Calculated properties

At the ωB97X-D3(BJ) level, gaseous WO2(OEt)2⁺ (doublet, cation of: diethoxodioxotungsten) shows a zero-point energy of 4.015 eV.
At the r2SCAN + T-matrix and Boltzmann transport level, a chromium-on-carbon substitution (Cr_C) in zincblende silicon carbide (charge +1, 3 unpaired electrons, Cr relaxed off the site, like an interstitial beside a vacancy, no free-carrier scattering, 1e20 defects/cm³) (remark: this method missed its lab check on dopants that give free carriers; the defect's scattering is probably a little low; leaves out scattering by the defect's spin or reorientation; may not be converged in the phonon mesh) shows a lattice thermal conductivity at 300 K (free paths limited by boundaries to 20 nm) of 25.6 W/(m K), a lattice thermal conductivity at 300 K (free paths limited by boundaries to 100 nm) of 48.6 W/(m K) and a lattice thermal conductivity at 300 K (free paths limited by boundaries to 1000 nm) of 75.3 W/(m K).
At the transition-state theory on ωB97M(2)//PBE0-D3(BJ) level, the gas-phase reaction Ti(OiPr)4 + H2S → Ti(OiPr)3(SH) + iPrOH (remark: not checked against measurements; the saddle lies below the separated products; the barrier from the reactants' complex may be much higher) shows a log10 of the rate per molecule in s⁻¹ under 100 Pa of the co-reactant (200 °C) of -1.8, a log10 of the rate per molecule in s⁻¹ under 100 Pa of the co-reactant (300 °C) of -1.1 and a log10 of the rate per molecule in s⁻¹ under 100 Pa of the co-reactant (400 °C) of -0.7.
At the optB88-vdW//rev-vdW-DF2 level, the reaction 3 Mo(C6H6)2(g) + 2 SiH3Cl(g) → Mo3Si(s) + 6 C6H6(g) + SiCl2(g) + 3 H2(g) (remark: this method missed its lab check, putting depositions too far uphill) shows an electronic reaction energy of -4.66 eV, a reaction free energy with each gas at 1 bar (200 °C) of -8.18 eV, a reaction free energy with each gas at 1 bar (300 °C) of -8.88 eV and a reaction free energy with each gas at 1 bar (400 °C) of -9.59 eV.
According to HSE06 ΔSCF on r2SCAN+rVV10 geometries, a C atom (in C3H9O3Si; bonded to 3 H and O; one of 3 alike) of the adsorbed product of the step O-H* + SiPh(OMe)3 → O-Si(OMe)3* + C6H6 on a-SiO2 (4.1 OH/nm²) (coverage 0.69 per nm²) (remark: not checked against measurements; one small patch, and a learned potential made the glass; the surface is metastable, as it has a lower form; the product may have lower forms) has a core-level C 1s binding-energy shift (relative to C bonded to 3 H and O in gaseous SiPh(OMe)3) of 0.06 eV.
At the HSE06-D3(BJ)//r2SCAN+rVV10 level, the etch step (*Si)GeBr3 + Br(g) → *Si• + GeBr4(g) (Br• breaking the last Ge-Si back bond, from the Ge side) on Si(111) with one H bonded to every outermost Si atom (1.15 nm² cell) (remark: this method missed its lab check on barriers; a barrierless path may exist; semilocal DFT tends to lower or remove radicals' barriers; the saddle covers only a later part of the step) shows an activation barrier (from the adsorbed state) of 0.41 eV and an overall barrier (largest rise from any state to a later one, desorption included) of 0.62 eV.
According to HSE06 ΔSCF on r2SCAN+rVV10 geometries, a C atom (in C5H7O2; bonded to 3 H and C; one of 2 alike) of reacted acetylacetone (enol) (split into C5H7O2 (on Zr) and H (on O)) on bare (-111) surface of monoclinic ZrO2 (coverage 0.75 per nm²) (remark: its lab check passed, but had no case like this; other products may be lower) has a core-level C 1s binding energy (from the vacuum level of the adsorbate-free surface, calibrated to one measured line) of 290.18 eV.
According to r2SCAN+rVV10, Zr-doped SrTiO3 perovskite (1 Zr replacing Ti per 4 f.u.) ((110) film at -2% biaxial strain, space group P1, pseudocubic axes a ≤ b) (remark: not checked against measurements; for one orientation of the dopants; omits the quantum motion that keeps real SrTiO3 non-polar; includes local shifts around the defects) has a mean polar displacement of Ti along a of 0.060 Å, a mean polar displacement of Ti along b of 0.057 Å and a mean polar displacement of Ti along c of 0.013 Å.